DFT results

Crystal	Case	Method	Remark	Result
Ru(0001) surface with a 1/4 ML p(2×2) oxygen adlayer in hcp hollow sites	C atom (bonded to 3 H and Si; one of 2 alike) of intact adsorbed SiMe2(NMe2)2, θ = 0.99 nm⁻²	RPBE ΔSCF on r²SCAN+rVV10 geometries	not checked against measurements; the hole is probably overscreened in this small cell; a charge-transfer final state, so the main line may lie higher	C 1s XPS chemical shift vs. C bonded to 3 H and Si in BDMADMS vapor with the adsorbate-free surface's work function added 0.42 eV
clean (10-10)-oriented GaN surface	C atom (in C2H6ClSi; bonded to 3 H and Si; one of 2 alike) of reacted SiMe3Cl (split into C2H6ClSi (on Ga and N) and CH3 (on Ga)), θ = 1.01 nm⁻²	r²SCAN ΔSCF on r²SCAN+rVV10 geometries	not checked against measurements; other products may be lower	C 1s binding energy shift relative to C bonded to 3 H and one Si in gas-phase SiMe3Cl -0.79 eV; initial-state part of the C 1s shift (relative to C bonded to 3 H and Si in gaseous SiMe3Cl) 0.59 eV; final-state (screening) part of the C 1s shift (relative to C bonded to 3 H and Si in gaseous SiMe3Cl) -1.38 eV